First-principles data

When an isolated Ti adatom on the bare MgO(100) surface is calculated with r²SCAN+rVV10, the nearest O neighbor distance at the minimum-energy binding site is 1.94 Å, the height above the topmost atom of the clean surface at the most stable adsorption site is 2.18 Å, the Bader charge in the ground-state adsorption site is 0.05 e and the adatom spin moment magnitude (Hirshfeld) at the preferred adsorption site is 1.88 μB.